formula & system & theory & remark & Franck–Condon energy EFC in final charge state +1, from the ground-state geometry of initial charge state +2 [eV] \\
\hline
hexagonal GaN & fluorine–hydrogen defect pair (F_{i}–H_{i}), net spin moment: 0 μB for charge +2, 1 μB for charge +1 & HISS & the same atoms are lower as another defect; a lower electronic state was found; it has rearranged away from the named sites; from an extrapolated curve; such values missed their lab check & 4.78 \\